Compound & Space group & System & experiment & Functional & Remark & Result \\
\hline
tetragonal Hf3Te & I-4, #82 & - & - & HSE06 hybrid DFT & - & calculated electronic band gap 0.00 eV \\
trigonal NbMo3N4 & P3m1, #156 & tungsten substitutional on niobium (W_Nb) (site 1 of 2), 25% W-doped & - & DFT (PBEsol) & - & near-Fermi-level density of states (DOS, window half-width ≈ 0.4 eV) 0.368 states/eV per atom \\
monoclinic AgCdGaTe3 & Cc, #9 & - & - & HSE06 hybrid DFT & - & E_form -0.44 eV per atom \\
MgCd3SeTe3 & P3m1 & - & - & DFT (PBEsol) & - & hole effective mass (harmonic mean over directions) 0.223 m_e; arithmetic mean of the Voigt and Reuss shear moduli 12.98 GPa; VRH-averaged elastic modulus E 35.27 GPa; single-crystal elastic constant C11 60.16 GPa; single-crystal elastic constant C12 34.67 GPa \\
monoclinic Ba2PdPH & P21/m, #11 & - & - & GLLB-SC & - & electron band mass 0.70 m_e \\
rhombohedral LaGaO3 & R-3c & - & LaGaO3 (orthorhombic perovskite, Pnma): band gap 4.4 eV & DD-RSH-CAM & - & calculated maximum bandgap in the neighbourhood of the Fermi energy 6.712 eV; calculated energy gap between occupied and unoccupied states 6.712 eV \\
SbSe2 & P-3m1 & sheet, 3 layers & - & r2SCAN+D3(BJ) & - & work function φ 5.42 eV \\
hexagonal LaGdCd6 & P-6m2, #187 & - & - & HISS & doubtful: it includes the strain energy of another functional's geometry & excess enthalpy over a mechanical mixture of P63/mmc GdCd3 and P63/mmc LaCd3 7.526 meV per atom \\
tetragonal HfTi3In2Al2 & I4mm, #107 & - & - & PET-OMAD-S (machine-learned potential) & - & arithmetic mean of the Voigt and Reuss shear moduli 55.37 GPa; VRH-averaged elastic modulus E 141.5 GPa; maximum zone-centre phonon frequency ω_max of the modelled cell 332.1 cm^-1; excess enthalpy over a mechanical mixture of P4/mmm Ti2InAl and P4/mmm Hf2InAl 6.533 meV per atom; νH 0.278; polycrystalline P-wave velocity 5.041 km s⁻¹ \\
(100) tetragonal Sr2OPo surface & P4/nmm, #129 & 9.6 Å thick film & - & HISS & - & electron affinity (EA) 2.00 eV \\
cubic SiN2 & Pa-3, #205 & vanadium substitutional on silicon, 1/16 substitution & - & mBEEF & - & total spin moment ms of the cell 0.999 μB; highest spin magnetic moment among all atomic sites 1.113 μB \\
trigonal Cd3Zn3SSe5 & P3m1, #156 & - & - & GW (G0W0 from r2SCAN) & - & calculated maximum bandgap in the neighbourhood of the Fermi energy 1.744 eV; calculated energy gap between occupied and unoccupied states 1.744 eV \\
Li3NbO4 & Pmn21 & neutral Li-on-Nb antisite, 32-atom cell & - & HSE06 hybrid DFT & - & calculated maximum bandgap in the neighbourhood of the Fermi energy 2.962 eV; calculated energy gap between occupied and unoccupied states 2.846 eV; total spin moment ms of the cell 4 μB; highest spin magnetic moment among all atomic sites 0.922 μB \\
triclinic HfZr2Pd4As4 & P1, #1 & neutral zirconium vacancy (V_Zr) (5-fold site), 33-atom simulation cell & - & HSE06 hybrid DFT & - & near-Fermi-level density of states (DOS, window half-width ≈ 0.4 eV) 0.281 states/eV per atom \\
triclinic ordered LaSe0.75S1.25 & P1, #1 & - & - & DFT (PBEsol) & - & cell volume per atom 23.2 Å3/atom \\
tetragonal Pd5GaP & P4/mmm, #123 & indium substitutional on gallium (In_Ga), 1/4 substitution & - & DFT (PBEsol) & - & ΔE_sub 0.11 eV \\
(0001) hexagonal RhCo3 surface & P63/mmc, #194 & 4.1 Å thick film & - & r2SCAN meta-GGA & - & total magnetic moment per atom 1.69 Bohr magnetons per atom \\
MgScAu2 & Fm-3m & - & - & r2SCAN meta-GGA & - & near-Fermi-level density of states (DOS, window half-width ≈ 0.4 eV) 0.493 states/eV per atom \\
(11-20) rhombohedral FePd3 surface & R-3m, #166 & 4.1 Å thick film & - & DFT-LDA & - & total magnetic moment per atom 1.03 Bohr magnetons per atom \\
Ir4Rh4Ni & - & (110) film, about 11 Å thick (on the ordered crystal's own axes) & - & r2SCAN meta-GGA & - & calculated electronic band gap 0.00 eV \\
PdAgZn2 & Fm-3m & - & - & r2SCAN meta-GGA & - & cell volume per atom 14.7 Å3/atom \\
trigonal Y2Rh3PdIn2 & P3m1, #156 & neutral palladium-on-rhodium antisite defect (Pd_Rh) (next to 3 In, 1 Pd, 3 Rh and 4 Y), supercell size: 32 atoms, reference: pure elements & - & HSE06 hybrid DFT & doubtful: it includes the strain energy of another functional's geometry & E_form -0.45 eV \\
monoclinic BaGaSnSb3 & P21/m, #11 & neutral antimony vacancy (V_Sb) (next to 3 Sn), 24-atom simulation cell & - & r2SCAN meta-GGA & - & average nearest-neighbor outward relaxation at the defect site -0.255 Å; maximum host-atom displacement Δr_max 0.601 Å \\
Sn2Se3Te & Pm & neutral Te-on-Sn antisite (next to 5 Se and 1 Te), 24-atom cell, from the pure elements & - & r2SCAN+D3(BJ)-ATM & - & E_form 1.19 eV \\